Compound & Symmetry & Case & Theory & Remark & Seebeck coefficient at 600 K (doping 1e+18 per cm³) [μV/K] & Seebeck coefficient at 600 K (doping 1e+19 per cm³) [μV/K] & Seebeck coefficient at 600 K (doping 1e+20 per cm³) [μV/K] & Seebeck coefficient at 600 K (doping 1e+21 per cm³) [μV/K] \\
\hline
ZrAs2 & Pnma & electrons & HSE06 with spin–orbit coupling & - & -8 & -9 & -12 & -27 \\
F14Mg3Sr4 & No. 189 & holes & r2SCAN with spin–orbit coupling & The holes are so heavy that they may hop rather than move in bands, which the calculation assumes & 859 & 661 & 463 & 268 \\
Ba2CaSe4Sr & No. 10 & electrons in the conduction band & HSE06 with spin–orbit coupling & - & -579 & -382 & -196 & -62 \\
H2LiNSr2 & No. 62 & electrons in the conduction band & r2SCAN with spin–orbit coupling & - & -732 & -534 & -338 & -160 \\